Q: What does r2SCAN+rVV10 give for the band of the antisymmetric Hf-Cl stretch of Cl bonded to Hf (one mode per cell) at the reacting site after the step Zr-O-H* + HfCl4 → Zr-O-HfCl3* + HCl (earlier: ZrCl4 binds at O-H and loses Cl as HCl, then H2O replaces the grafted group's Cl with OH, releasing HCl (three times)) on α-cristobalite SiO2(101) with 4.9 single silanols per nm² (1.6 nm² cell) (remark: such values missed their lab check in r2SCAN+rVV10; the product may have lower forms; less sure, as it couples to atoms that were held)?
A: The harmonic frequency ω is 311 cm^-1.